Calculated properties

Within MACE-MPA-0 (machine-learned potential), the v(Ti)^{×} defect (next to 10 Al and 2 Ti) in orthorhombic Ti3Al5 in Pmmm (32-atom supercell, Al-rich conditions) is found to have a ΔEf of 0.90 eV.

Within r²SCAN, the Zr(Hf)^{×} defect in orthorhombic HZO in Pmn21 (24-atom host supercell, chemical potentials taken from the elemental phases) (remark: doubtful) is found to have a ΔEf of 0.46 eV.

The v(Se)^{×} defect in tetragonal ZrOSe in P4/nmm (24-atom host supercell, chemical potentials taken from the elemental phases) was studied in PET-OMat-S (machine-learned potential), where its ΔEf equals 2.55 eV.

Within PBE, a neutral Si-on-Ge antisite in Si4GeC3 in P-43m (32-atom cell, from the pure elements) is found to have a ΔEf of -0.47 eV.

Within PET-OMat-S (machine-learned potential), the v(Cr)^{×} defect in hexagonal CrTaS4 in P-6m2 (24-atom host supercell, chemical potentials taken from the elemental phases) (remark: doubtful: it includes the strain energy of another functional's geometry) is found to have a ΔEf of 4.37 eV.

Within SCAN, the B(i)^{×} defect in trigonal Nb2CN in P-3m1 (48-atom host supercell, chemical potentials taken from the elemental phases) (remark: doubtful: it includes the strain energy of another functional's geometry) is found to have a ΔEf of 3.01 eV.

Within LDA, the Ti(i)^{×} defect in B27 titanium monosilicide (32-atom supercell, Ti-rich conditions) (remark: doubtful: it includes the strain energy of another functional's geometry) is found to have a ΔEf of 4.24 eV.

Within r²SCAN, the v(As)^{×} defect in tetragonal RbMg2AsSe in I-4m2 (-1% biaxial strain in the (001) plane of the ordered structure, 25-atom supercell, referenced to the pure elements) (remark: doubtful: it includes the strain energy of another functional's geometry) is found to have a ΔEf of 3.26 eV.

Within PBE+D3(BJ), the Li(N)^{×} defect in β-lithium nitride (24-atom supercell, Li-rich conditions) (remark: doubtful: it includes the strain energy of another functional's geometry) is found to have a ΔEf of 4.70 eV.

Within PBEsol+D3(BJ), the v(Se)^{×} defect (site 5 of 5) in trigonal Sn3SSe5 in P3m1 (36-atom host supercell, chemical potentials taken from the elemental phases) (remark: doubtful: it includes the strain energy of another functional's geometry) is found to have a ΔEf of 1.47 eV.

Within PBEsol, the S(i)^{×} defect in rhombohedral gallium(II) sulfide in R-3m (52-atom supercell at +2.4% equibiaxial strain parallel to (0001), S-rich growth conditions) (remark: doubtful: it includes the strain energy of another functional's geometry) is found to have a ΔEf of 1.39 eV.

Within PBE, the v(As)^{×} defect (next to 4 Ga) in orthorhombic Ga2AlAs2Sb in Imm2 (30-atom host supercell, chemical potentials taken from the elemental phases) is found to have a ΔEf of 3.10 eV.

A neutral F interstitial in Sn2GeSe6 in C2/m (27-atom cell, from the pure elements) was studied in LDA (remark: doubtful: it includes the strain energy of another functional's geometry), where its ΔEf equals -2.69 eV.

Within PBEsol, the Va(V)^{×} defect (next to 1 F and 5 O) in orthorhombic V6O7F5 in Amm2 (36-atom host supercell, chemical potentials taken from the elemental phases) is found to have a ΔEf of 2.83 eV.

The v(Si)^{×} defect in orthorhombic Ge7Si in Pmm2 (Si-rich limit, 32-atom supercell under +3% (100) biaxial strain ({110} of the parent cubic lattice)) was studied in PBE (remark: doubtful: it includes the strain energy of another functional's geometry), where its ΔEf equals 2.42 eV.

Within MACE-MPA-0 (machine-learned potential), the Al(Cu)^{×} defect in 2H delafossite cuprous aluminate (32-atom host supercell, chemical potentials taken from the elemental phases) is found to have a ΔEf of -0.83 eV.